Calculated properties

formula; space group; method; magnetic moment [μB/atom]
SrPbMnS4; Fdd2; r2SCAN+U; 0.00